Relaxed structures from a DFT study of a free-standing (-111) film of 5 cation layers cut from monoclinic (P21/c) HfO2; with 6 H2O taken up on each face per 44 Å² cell

They can include metastable forms, forms that only their symmetry keeps from distorting, and reference structures, such as a clean host or a free molecule. Many lattices were held, and may come from another functional. Learned potentials proposed many of the starting structures, and made any amorphous part.

A film (24 H, 20 Hf and 52 O atoms), relaxed in r2SCAN+rVV10:
96
Lattice="6.6928 0 0 3.2212 6.5086 0 0 0 36.7" pbc="T T F"
H 5.958 4.213 6.981
O 6.302 4.393 7.86
H 7.849 5.408 7.991
H 6.728 3.55 8.163
O 8.698 5.778 8.295
H 5.276 0.138 8.738
H 3.242 4.914 8.942
O 7.467 2.302 9.07
H 4.804 4.607 9.096
H 6.6 1.925 9.372
H 1.848 0.998 9.476
H 4.597 2.233 9.49
O 3.923 4.407 9.464
H 3.377 0.715 9.838
O 4.981 1.384 9.753
H 7.755 2.952 9.764
O 2.445 0.413 10.006
H 8.206 4.975 10.105
O 8.314 4.264 10.756
O 5.546 3.521 11.351
O 0.177 0.056 11.482
Hf 3.634 4.405 11.709
O 3.33 2.371 11.826
Hf 5.357 1.488 11.916
O 7.224 6.421 12.143
Hf 2.056 0.808 12.198
Hf 7.011 4.418 12.471
O 7.316 2.253 12.729
O 5.091 5.329 12.995
O 2.31 4.509 13.287
O 5.125 1.839 13.95
O 2.337 1.075 14.325
O 6.824 4.173 14.575
Hf 7.051 1.979 14.857
O 3.396 6.467 15.021
Hf 5.324 5.585 15.147
Hf 8.804 4.899 15.284
O 4.044 4.018 15.432
Hf 3.848 1.991 15.541
O 7.301 6.32 15.859
O 1.872 2.894 16.065
O 5.772 2.106 16.443
O 5.131 6.007 17.123
O 9.04 5.188 17.482
O 3.609 1.775 17.691
Hf 7.075 6.1 17.997
O 6.869 4.071 18.118
Hf 2.114 3.183 18.259
Hf 5.575 2.519 18.439
O 0.82 1.631 18.58
Hf 3.835 6.11 18.7
O 4.081 3.927 19.007
O 5.341 0.514 19.216
O 5.779 6.203 19.574
O 1.917 3.595 20.254
O 5.817 2.807 20.633
O 3.609 5.89 20.839
Hf 3.841 3.711 21.157
O 3.645 1.684 21.266
Hf 5.577 0.802 21.413
Hf 2.364 0.116 21.55
O 7.513 5.743 21.676
Hf 7.33 3.723 21.841
O 0.865 1.528 22.123
O 5.351 4.626 22.373
O 2.564 3.862 22.747
O 5.38 1.191 23.411
O 2.598 0.372 23.702
O 7.066 3.448 23.968
Hf 0.678 1.283 24.226
Hf 5.634 4.892 24.5
O 3.687 5.788 24.555
Hf 2.332 4.213 24.781
O 4.359 3.33 24.87
Hf 4.056 1.296 24.989
O 7.512 5.644 25.216
O 2.143 2.179 25.346
O 6.068 1.437 25.941
H 6.176 0.726 26.593
O 5.244 5.286 26.692
H 6.628 2.749 26.934
O 2.708 4.316 26.945
H 4.312 4.984 26.86
O 3.767 1.293 27.234
H 3.091 3.467 27.208
H 5.841 4.701 27.222
H 7.783 3.776 27.327
H 2.886 1.093 27.604
O 6.916 3.398 27.629
H 4.449 0.786 27.756
H 9.108 5.563 27.96
O 8.908 6.431 28.404
H 7.656 2.151 28.536
H 6.536 0.292 28.708
O 1.39 1.308 28.84
H 1.733 1.488 29.719

A film (24 H, 20 Hf and 52 O atoms), relaxed in r2SCAN+rVV10:
96
Lattice="6.6928 0 0 3.2212 6.5086 0 0 0 36.5" pbc="T T F"
H 5.956 4.231 7.005
O 6.301 4.405 7.885
H 7.854 5.414 8.004
H 6.725 3.56 8.184
O 8.704 5.788 8.298
H 5.28 0.144 8.748
H 3.24 4.922 8.959
O 7.464 2.308 9.085
H 4.802 4.614 9.115
H 6.598 1.931 9.387
H 1.846 1.005 9.494
H 4.596 2.237 9.507
O 3.92 4.415 9.484
O 4.979 1.388 9.771
H 7.753 2.957 9.78
H 3.375 0.721 9.856
O 2.443 0.421 10.025
H 8.202 4.985 10.128
O 8.312 4.27 10.774
O 5.544 3.527 11.37
O 0.175 0.062 11.502
Hf 3.632 4.411 11.728
O 3.328 2.377 11.846
Hf 5.355 1.494 11.934
Hf 2.054 0.813 12.216
O 7.222 6.427 12.16
Hf 7.009 4.423 12.491
O 7.315 2.259 12.748
O 5.09 5.334 13.014
O 2.308 4.516 13.306
O 5.123 1.843 13.969
O 2.336 1.079 14.344
O 6.822 4.178 14.594
Hf 7.05 1.983 14.875
O 3.395 6.472 15.043
Hf 5.323 5.589 15.168
Hf 8.803 4.904 15.305
O 4.042 4.022 15.45
Hf 3.845 1.995 15.56
O 7.3 6.324 15.88
O 1.87 2.899 16.084
O 5.77 2.112 16.46
O 5.13 6.007 17.145
O 9.04 5.191 17.503
O 3.607 1.779 17.711
Hf 7.073 6.104 18.019
O 6.868 4.075 18.14
Hf 2.112 3.187 18.281
Hf 5.574 2.521 18.455
O 0.818 1.634 18.594
Hf 3.834 6.114 18.721
O 4.081 3.929 19.028
O 5.34 0.517 19.234
O 5.779 6.21 19.599
O 1.915 3.6 20.276
O 5.819 2.806 20.646
O 3.607 5.892 20.858
Hf 3.848 3.712 21.172
O 3.645 1.687 21.293
Hf 5.578 0.804 21.433
Hf 2.363 0.111 21.577
O 7.516 5.747 21.703
Hf 7.316 3.727 21.858
O 0.873 1.532 22.142
O 5.353 4.627 22.385
O 2.562 3.866 22.767
O 5.389 1.219 23.421
O 2.596 0.393 23.744
O 7.062 3.441 23.982
Hf 0.688 1.304 24.245
O 3.711 5.788 24.527
Hf 5.65 4.88 24.577
Hf 2.348 4.225 24.761
O 4.362 3.316 24.919
Hf 4.047 1.296 24.986
O 7.563 5.657 25.154
O 2.129 2.238 25.403
O 6.045 1.256 25.966
H 6.131 0.344 26.283
O 5.413 5.025 26.697
H 3.966 4.877 26.931
O 2.928 4.781 26.961
H 5.869 5.808 27.044
O 3.577 0.96 27.173
H 6.257 2.273 27.198
H 3.001 1.623 27.624
H 6.003 3.729 27.649
H 2.716 4.045 27.585
H 4.276 0.672 27.827
O 6.342 2.862 27.999
H 9.155 6.079 28.275
H 7.828 2.842 28.354
O 2.138 2.778 28.545
H 5.955 1.029 28.842
O 5.456 0.198 28.851
H 2.256 2.848 29.495
